Calculated properties

Compound  Space group  Case  Method  Result
PbGeCSi  P3m1, #156  -1.2% isotropic strain within the (0001) plane  PET-OMAD-S (machine-learned potential)  ΔE vs. the undeformed cell 3.141 meV/atom; avg. in-plane stress (+ = tension) -2.208 GPa
PbZnO2  Pmma, #51  -  DFT-LDA  average volume per atom 17 Å3/atom